Simulation summary

r²SCAN+rVV10 gives InZn<sub>3</sub>Cd<sub>3</sub>MgLiS<sub>9</sub> [Pm, no. 6] a ρ of 4.02 g/cm3, a signed distance to the hull of all other phases (positive above) of 63 meV/atom and a cohesion energy of 3.34 eV per atom. r²SCAN+U+rVV10 gives TcTi<sub>3</sub>AlCo<sub>8</sub>Si<sub>16</sub>O<sub>51</sub> [P1, no. 1] (remark: the magnetic order is undecided) a magnetic moment per atom of 0.3 μB per atom. r2SCAN meta-GGA predicts that In<sub>12</sub>Hf<sub>23</sub> [P-62m, no. 189] (spin polarisation off) has a ρ of 11.84 g/cm3, a cohesion energy of 5.15 eV per atom and a total density of states (TDOS) at E<sub>F</sub> of 0.856 per eV per atom. r2SCAN meta-GGA gives Tl<sub>2</sub>GeO<sub>3</sub> [Pnma, no. 62] a formation energy from the elements of -1.3 eV per atom. HSE06 hybrid DFT predicts that Ge<sub>2</sub>SiC [I-42d, no. 122] has a formation energy from the elements of 0.4 eV per atom. HSE06+D3 predicts that SiH [P-3m1, no. 164] has a calculated VBM–CBM gap of 2.7 eV. DD-RSH-CAM with spin-orbit coupling predicts that Cd<sub>3</sub>MgS<sub>4</sub> [Pm-3m, no. 221] has a calculated VBM–CBM gap of 1.7 eV. HSE06 hybrid DFT predicts that AuLaO<sub>2</sub> [R-3m, no. 166] has a magnetic moment per atom of 0.0 μB per atom. r²SCAN+U gives V<sub>3</sub>Be<sub>3</sub>Li<sub>4</sub>O<sub>12</sub>Cl [P-43n, no. 218] a calculated VBM–CBM gap of 4.1 eV. DD-RSH-CAM with spin-orbit coupling gives Be<sub>4</sub>CaBaN<sub>4</sub> [P4/nbm, no. 125] a calculated VBM–CBM gap of 3.4 eV. r2SCAN meta-GGA gives a V<sub>3</sub>O(010) slab [C2/m, no. 12] a surface energy of 2.1 J m-2. HSE06+D3 predicts that anti-CdCl2-type caesium oxide has a calculated VBM–CBM gap of 2.5 eV. In the lab, Cs2O (R-3m) shows a band gap of 2.0 eV (approximate). r2SCAN meta-GGA gives AlAgLiBS<sub>4</sub> [I-4, no. 82] an atomic volume of 18 Å³ per atom. r2SCAN meta-GGA predicts that the (211) surface of Er2Pd2O7 [Fd-3m] (remark: may be polar) has a surface energy of 2.2 J m-2. DFT (PBEsol) gives Al<sub>2</sub>RuLi [P4/mmm, no. 123] a formation energy from the elements of -0.5 eV per atom. r2SCAN meta-GGA gives beryllium oxide (BeO) [R3m, no. 160] a G-modulus of 167 GPa and an elastic modulus of 402 GPa. When BeO (P63mc) is measured, the Young's modulus is 345 GPa. When BeO (wurtzite, P63mc) is measured, the shear modulus is 165.33 GPa (298 K, Hill average of single-crystal elastic constants, ultrasonic pulse).